Calculated properties

We ran transition-state theory on HSE06-D3(BJ)//r2SCAN+rVV10 on the reaction BCl3 → BCl2* + Cl* (dissociative adsorption) on clean (0001) facet of α-phase Al2O3 (1.37 nm² surface cell) (remark: r2SCAN+rVV10 missed its lab check on barriers) and found that its log10[k(100 °C)/s⁻¹], starting from the adsorbed state is 11.6, its log10[k(200 °C)/s⁻¹], starting from the adsorbed state is 11.9, its log10[k(300 °C)/s⁻¹], starting from the adsorbed state is 12.1 and its log10[k(400 °C)/s⁻¹], starting from the adsorbed state is 12.2. When the reaction SH* → S* + H* (decomposition of an adsorbed fragment; the group's H moves to a surface P atom that is three or more bonds from its site, and its S atom bonds to a surface In atom that is two bonds from its site) at two bonded surface atoms (In-SH and P-H) on otherwise clean (110)-oriented InP surface (1.47 nm² surface cell) is calculated with transition-state theory on r2SCAN+rVV10 (remark: this method missed its lab check on barriers), the base-10 logarithm of the rate constant (s⁻¹) at 400 °C, with the start of the path as the reference state is 8.0, the base-10 logarithm of the rate constant (s⁻¹) at 550 °C, with the start of the path as the reference state is 8.7 and the base-10 logarithm of the rate constant (s⁻¹) at 700 °C, with the start of the path as the reference state is 9.1. We ran transition-state theory on r2SCAN+rVV10 on the reaction GaMe3 → GaMe2* + Me* (dissociative adsorption) on bare α-quartz SiO2(0001), closed by siloxane bridges (1.44 nm² cell) (remark: this method missed its lab check on barriers; may be largely strain) and found that its base-10 log of the elementary-step rate constant, in s⁻¹, from the adsorbed initial state at 300 °C is -15.6 and its base-10 log of the elementary-step rate constant, in s⁻¹, from the adsorbed initial state at 400 °C is -11.6. We ran transition-state theory on rev-vdW-DF2//r2SCAN+rVV10 on the etch step (*N)2(*NH)Si(NH2) + HF(g) → (*N)2(*NH)SiF + NH3(g) (HF replacing NH2) on amorphous Si3N4 with NH2 and NH surface densities of 4.3 and 4.3 nm⁻² (at the silicon atom originally bound to nitrogen at 1.71, 1.71, 1.81 and 1.85 Å, with the 1.71 Å bond being cleaved, 1.16 nm² slab model) (remark: r2SCAN+rVV10 missed its lab check on barriers; a proton is already shared or passed in the adsorbed state; its edge-sharing tetrahedra may be unusually reactive; one patch of a glass that a learned potential made; one site of one small amorphous model; other bonds change too; the surface is metastable, as it has a lower form) and found that its log base 10 of the per-second reaction rate constant of the adsorbed species at 25 °C is -5.2, its log base 10 of the per-second reaction rate constant of the adsorbed species at 250 °C is 2.6 and its log base 10 of the per-second reaction rate constant of the adsorbed species at 600 °C is 6.7. When the reaction O-ZrCl3* + H2O → O-ZrCl2(OH)* + HCl (co-reactant's ligand exchange; following O-H* + ZrCl4 → O-ZrCl3* + HCl; the grafted Zr is bonded to one O and two OH of the surface) on hydroxylated hexagonal La2O3(0001) (10.0 OH nm⁻²) (1.20 nm² surface cell) is calculated with transition-state theory on rev-vdW-DF2//r2SCAN+rVV10 (remark: r2SCAN+rVV10 missed its lab check on barriers; the barrier may be largely the molecule's release from another site; the products lie above the transition state), the log10[k(400 °C)/s⁻¹], starting from the adsorbed state is 6.9. We ran transition-state theory on RPBE//r2SCAN+rVV10 on the reaction W(CO)6 → W(CO)5* + CO* (dissociative adsorption) on clean (0001) surface of Re (1.05 nm² surface cell) (remark: r2SCAN+rVV10 missed its lab check on barriers; a barrierless path may exist; a higher saddle may lie on the way; a lower path may exist; the saddle may be that of another motion) and found that its log10[k(100 °C)/s⁻¹], starting from the adsorbed state is 8.9, its log10[k(200 °C)/s⁻¹], starting from the adsorbed state is 9.5, its log10[k(300 °C)/s⁻¹], starting from the adsorbed state is 10.0 and its log10[k(400 °C)/s⁻¹], starting from the adsorbed state is 10.3. We ran transition-state theory on HSE06-D3(BJ)//r2SCAN+rVV10 on the reaction B(C2H5)3(g) → B(C2H5)2* + C2H5* (dissociative adsorption; B(C2H5)2 goes to the N atom and C2H5 to the Ga atom) at two top atoms that face each other across a trough (bare Ga and bare N) on GaN(10-10) surface without adsorbates (1.32 nm² surface cell) (remark: r2SCAN+rVV10 missed its lab check on barriers) and found that its log10[k(700 °C)/s⁻¹], starting from the adsorbed state is 10.4, its log10[k(900 °C)/s⁻¹], starting from the adsorbed state is 10.9 and its log10[k(1100 °C)/s⁻¹], starting from the adsorbed state is 11.2. When the reaction B(C2H5)3(g) → B(C2H5)2* + C2H5* (dissociative adsorption; B(C2H5)2 goes to the Al adatom and C2H5 to the Al rest atom) at an adatom and the nearest rest atom (bare Al and bare Al) on clean AlN(0001)-(2×2) surface with Al adatoms (1.00 nm² supercell) is calculated with transition-state theory on r2SCAN+rVV10 (remark: this method missed its lab check on barriers), the base-10 log of the elementary-step rate constant, in s⁻¹, from the adsorbed initial state at 1100 °C is 10.9, the base-10 log of the elementary-step rate constant, in s⁻¹, from the adsorbed initial state at 1350 °C is 11.3 and the base-10 log of the elementary-step rate constant, in s⁻¹, from the adsorbed initial state at 1600 °C is 11.6. We ran transition-state theory on rev-vdW-DF2//r2SCAN+rVV10 on the etch step (*Ge)2(*GeH)Ge(OH) + HBr(g) → (*Ge)2GeBr(OH) + *GeH2 (HBr breaking the Ge-Ge dimer bond) on (100)-oriented germanium (2×1 surface, 1 OH + 1 H on each dimer, all OH on one side of the dimer row) (at the Ge (initially O 1.80 Å, Ge 2.44/2.45/2.51 Å) where the 2.51 Å bond breaks, 1.28 nm² cell area) (remark: r2SCAN+rVV10 missed its lab check on barriers; a higher saddle may lie on the way; a proton is already shared or passed in the adsorbed state) and found that its log base 10 of the per-second reaction rate constant of the adsorbed species at 25 °C is -10.3, its log base 10 of the per-second reaction rate constant of the adsorbed species at 250 °C is -0.1 and its log base 10 of the per-second reaction rate constant of the adsorbed species at 600 °C is 5.4. We ran transition-state theory on rev-vdW-DF2//r2SCAN+rVV10 on the reaction W(CO)5* → W(CO)4* + CO* (further dissociation; following W(CO)6 → W(CO)5* + CO*; the grafted W is bonded to four Pt of the surface) on bare Pt(111) (1.07 nm² cell) (remark: not checked against measurements; its electronic state is in doubt) and found that its log₁₀ of the first-order rate constant for barrier crossing at 100 °C, in s⁻¹ is 9.8, its log₁₀ of the first-order rate constant for barrier crossing at 200 °C, in s⁻¹ is 10.5, its log₁₀ of the first-order rate constant for barrier crossing at 300 °C, in s⁻¹ is 10.9 and its log₁₀ of the first-order rate constant for barrier crossing at 400 °C, in s⁻¹ is 11.2. We ran transition-state theory on ωB97M-V//r2SCAN+rVV10 on the reaction O-Ta(NMe2)4* + H2O → O-Ta(NMe2)3(OH)* + HNMe2 (co-reactant's ligand exchange; following O-H* + Ta(NMe2)5 → O-Ta(NMe2)4* + HNMe2; the grafted Ta is bonded to one O and one OH of the surface) on hydroxylated m-HfO2(-111), OH_t = 2.3 nm⁻² and OH_br = 2.3 nm⁻² (t = terminal, br = bridging) (1.31 nm² surface cell) (remark: r2SCAN+rVV10 missed its lab check on barriers; a barrierless path may exist; the barrier may be largely the molecule's release from another site) and found that its log10[k(400 °C)/s⁻¹], starting from the adsorbed state is 4.2. We ran transition-state theory on r2SCAN+rVV10 on the etch step (*O)2(*SiCl)SiCl + Cl(g) → (*O)2SiCl2 + *SiCl• (Cl• breaking the Si-Si dimer bond; O inserted in two of its back bonds) on Si(100) 2×1 with both atoms of every dimer bearing one Cl (1.18 nm² surface cell) (remark: this method missed its lab check on barriers; a lower path may exist; semilocal DFT tends to lower or remove radicals' barriers) and found that its log10 of the kinetic constant in s⁻¹ for the adsorbed molecule passing over the barrier at 25 °C is 6.6, its log10 of the kinetic constant in s⁻¹ for the adsorbed molecule passing over the barrier at 250 °C is 9.1 and its log10 of the kinetic constant in s⁻¹ for the adsorbed molecule passing over the barrier at 600 °C is 10.4. When the reaction H* + H* → H2(g) (recombinative desorption) at facing atoms of two dimer rows (Ge-H and Sn-H) on hydrogen-passivated germanium (001) surface with 2×1 periodicity (2.56 nm² surface cell) is calculated with transition-state theory on RPBE//r2SCAN+rVV10 (remark: r2SCAN+rVV10 missed its lab check on barriers), the log₁₀ of the first-order rate constant for barrier crossing at 300 °C, in s⁻¹ is 1.8, the log₁₀ of the first-order rate constant for barrier crossing at 400 °C, in s⁻¹ is 3.5 and the log₁₀ of the first-order rate constant for barrier crossing at 500 °C, in s⁻¹ is 4.8. We ran transition-state theory on rev-vdW-DF2//r2SCAN+rVV10 on the reaction SiCl4 → SiCl3* + Cl* (dissociative adsorption) on bare amorphous InGaZnO4 (1.16 nm² cell) (remark: r2SCAN+rVV10 missed its lab check on barriers; one patch of a glass that a learned potential made) and found that its base-10 log of the elementary-step rate constant, in s⁻¹, from the adsorbed initial state at 100 °C is 8.9, its base-10 log of the elementary-step rate constant, in s⁻¹, from the adsorbed initial state at 200 °C is 9.6, its base-10 log of the elementary-step rate constant, in s⁻¹, from the adsorbed initial state at 300 °C is 10.1 and its base-10 log of the elementary-step rate constant, in s⁻¹, from the adsorbed initial state at 400 °C is 10.4. We ran transition-state theory on RPBE//r2SCAN+rVV10 on the reaction AlMe2* → AlMe* + Me* (further dissociation; following AlMe3 → AlMe2* + Me*; the grafted Al is bonded to two O and one Zn of the surface) on clean (10-10) facet of wurtzite-phase ZnO (1.34 nm² surface cell) (remark: not checked against measurements) and found that its log₁₀ of the first-order rate constant for barrier crossing at 100 °C, in s⁻¹ is 11.4 and its log₁₀ of the first-order rate constant for barrier crossing at 200 °C, in s⁻¹ is 12.0. We ran transition-state theory on RPBE//r2SCAN+rVV10 on the reaction F* + BF2* → BF3 (ligand's removal by a reducing agent's fragment; following BF3 → BF2* + F*; the grafted B is bonded to one Al of the surface) on bare Al(111) (1.10 nm² cell) (remark: not checked against measurements) and found that its log₁₀ of the first-order rate constant for barrier crossing at 100 °C, in s⁻¹ is 10.8, its log₁₀ of the first-order rate constant for barrier crossing at 200 °C, in s⁻¹ is 11.0, its log₁₀ of the first-order rate constant for barrier crossing at 300 °C, in s⁻¹ is 11.2 and its log₁₀ of the first-order rate constant for barrier crossing at 400 °C, in s⁻¹ is 11.3. When the reaction Al(CH3)2* → AlCH3* + CH3* (decomposition of an adsorbed fragment; the group's CH3 moves to a surface Ga atom that is bonded to its site, and its Al atom bonds to a surface P atom that is two bonds from its site) at two bonded surface atoms (Ga-CH3 and P-Al(CH3)2) on otherwise pristine GaP(110) surface (1.25 nm² supercell) is calculated with transition-state theory on RPBE//r2SCAN+rVV10 (remark: r2SCAN+rVV10 missed its lab check on barriers; the surface rearranged as it relaxed), the log10 of the forward rate constant in s⁻¹ from the reactant state at 400 °C is 9.2, the log10 of the forward rate constant in s⁻¹ from the reactant state at 550 °C is 9.9 and the log10 of the forward rate constant in s⁻¹ from the reactant state at 700 °C is 10.3. When the etch step (*O)SiF3 + HF(g) + HF(g) → *OH + HF(g) + SiF4(g) (HF breaking the last Si-O back bond, with a second HF as the proton's relay; once the site has reacted with 2 HF; the site also has a dative bond to *NH2) on amorphous Si2N2O with 1.7 NH2, 3.4 OH and 3.4 NH per nm² (at the Si that starts bonded to F at 1.64, F at 1.64, F at 1.67, N at 1.75 and O at 1.77 Å, whose 1.77 Å bond breaks, 1.18 nm² cell) is calculated with transition-state theory on rev-vdW-DF2//r2SCAN+rVV10 (remark: r2SCAN+rVV10 missed its lab check on barriers; a higher saddle may lie on the way; a proton is already shared or passed in the adsorbed state; its edge-sharing tetrahedra may be unusually reactive; one patch of a glass that a learned potential made; one site of one small amorphous model; other bonds change too; the reference surface relaxed to a lower form; the relay never takes the proton; the surface is metastable, as it has a lower form), the log base 10 of the per-second reaction rate constant of the adsorbed species at 25 °C is -16.7, the log base 10 of the per-second reaction rate constant of the adsorbed species at 250 °C is -3.9 and the log base 10 of the per-second reaction rate constant of the adsorbed species at 600 °C is 3.0. We ran transition-state theory on rev-vdW-DF2//r2SCAN+rVV10 on the reaction Ti(NMe2)3* → Ti(NMe2)2* + NMe2* (further dissociation; following Ti(NMe2)4 → Ti(NMe2)3* + NMe2*; the grafted Ti is bonded to four W of the surface) on clean (110) surface of W (1.13 nm² surface cell) (remark: not checked against measurements) and found that its log₁₀ of the first-order rate constant for barrier crossing at 100 °C, in s⁻¹ is 8.4, its log₁₀ of the first-order rate constant for barrier crossing at 200 °C, in s⁻¹ is 9.4, its log₁₀ of the first-order rate constant for barrier crossing at 300 °C, in s⁻¹ is 10.0 and its log₁₀ of the first-order rate constant for barrier crossing at 400 °C, in s⁻¹ is 10.4. When the reaction C2H4(g) → C2H4* (addition to dangling bonds; one C atom bonds to each site) at two top atoms that face each other across a trough (bare Ge and bare Ge) on Si(110) with H termination away from the reaction site (1.25 nm² surface cell) is calculated with transition-state theory on HSE06-D3(BJ)//r2SCAN+rVV10 (remark: r2SCAN+rVV10 missed its lab check on barriers), the log10[k(800 °C)/s⁻¹], starting from the adsorbed state is 11.8 and the log10[k(1000 °C)/s⁻¹], starting from the adsorbed state is 12.0. When the reaction C2H5* → H* + C2H4(g) (β-hydride elimination; the group's β H atom goes to the In atom that bore the alkyl) at two neighbouring top atoms (In-C2H5 and In-H) on H-passivated InN(0001), except at the reaction site (θ(H) = 3/4, in-plane cell area 1.30 nm²) is calculated with transition-state theory on rev-vdW-DF2//r2SCAN+rVV10 (remark: not checked against measurements; the products lie above the transition state), the log₁₀ of the first-order rate constant for barrier crossing at 400 °C, in s⁻¹ is 4.7, the log₁₀ of the first-order rate constant for barrier crossing at 550 °C, in s⁻¹ is 6.2 and the log₁₀ of the first-order rate constant for barrier crossing at 700 °C, in s⁻¹ is 7.2. When the reaction AlMe3 → AlMe2* + Me* (dissociative adsorption) on clean (110) surface of InAs (1.57 nm² surface cell) is calculated with transition-state theory on rev-vdW-DF2//r2SCAN+rVV10 (remark: r2SCAN+rVV10 missed its lab check on barriers), the log10[k(300 °C)/s⁻¹], starting from the adsorbed state is 8.3 and the log10[k(400 °C)/s⁻¹], starting from the adsorbed state is 9.0. We ran transition-state theory on ωB97M-V//r2SCAN+rVV10 on the reaction CH3* → CH2* + H* (decomposition of an adsorbed fragment; the group's H moves to a surface Si atom that is bonded to its site) at the two atoms of one dimer (Si-CH3 and bare Si) on otherwise H-covered 3C-SiC(001)-2×1 (1.52 nm² cell) (remark: r2SCAN+rVV10 missed its lab check on barriers) and found that its log₁₀ of the first-order rate constant for barrier crossing at 1100 °C, in s⁻¹ is 4.9, its log₁₀ of the first-order rate constant for barrier crossing at 1350 °C, in s⁻¹ is 6.3 and its log₁₀ of the first-order rate constant for barrier crossing at 1600 °C, in s⁻¹ is 7.3. We ran transition-state theory on RPBE//r2SCAN+rVV10 on the etch step *RuCl3 + *Cl → RuCl4(g) (the Ru is an adatom, and takes Cl from the terrace) on Ru(10-10) with 6.5 Cl per nm² on its terrace (0.92 nm² cell) (remark: not checked against measurements; its electronic state is in doubt; r2SCAN+rVV10's magnetism here may be an artefact; the products lie above the transition state) and found that its log10 of the barrier-crossing rate constant in s⁻¹ at 25 °C is 4.2, its log10 of the barrier-crossing rate constant in s⁻¹ at 250 °C is 7.7 and its log10 of the barrier-crossing rate constant in s⁻¹ at 600 °C is 9.5.